Formula	Case	Theory	Remark	Result
otherwise H-terminated Si(110)	band of the scissor of SbH2 bonded to Si (one mode per cell) at the reacting site after the step SbH3(g) → SbH2* + H* (at two bonded surface atoms (bare Si and bare Si)), 1.3 nm² cell	PBEsol	not checked against measurements; the product may have lower forms; rough, from few k-points	infrared intensity (per cell, summed over both in-plane directions) 54 km/mol
amorphous SiO2 slab bearing 4.1 OH per square nanometer of surface	band of the umbrella of CH3 bonded to C (mixed with the wag of CH2 bonded to C and N; 4 modes per cell) at the reacting site before the step O-H* + O-Hf(NEtMe)3* → (O)2Hf(NEtMe)2* + HNEtMe (earlier: Hf(NEtMe)4 binds at O-H and loses NEtMe as HNEtMe), 1.5 nm² cell	PBEsol	not checked against measurements; one small patch, and a learned potential made the glass	infrared intensity (per cell, field normal to the surface) 23 km/mol
β-Si3N4(0001) with 6.0 OH/nm² and 6.0 NH/nm²	band of the torsion of OH bonded to Si (mixed with the bend of NH bonded to two Si; 3 modes per cell), 1.5 nm² cell	PBEsol	not checked against measurements; less sure, as it couples to atoms that were held	infrared intensity (per cell, field normal to the surface) 22 km/mol